Computed values

r²SCAN+rVV10 predicts that an O vacancy near the interface of amorphous HfO2 on monolayer WSe2 (5.2 Å into the amorphous HfO2 from interface 1, at a site bonded to 4 Hf) (remark: one site in one model; shallow levels aren't counted; a nearby site is lower; a lower state of another sort isn't counted; a lower structure may be missing) has a lowest-energy charge state when the Fermi level lies at the monolayer WSe₂ valence-band edge of 2 e and an equilibrium charge state (E_F at the 1L-WSe₂ CBM) of 0.00 e.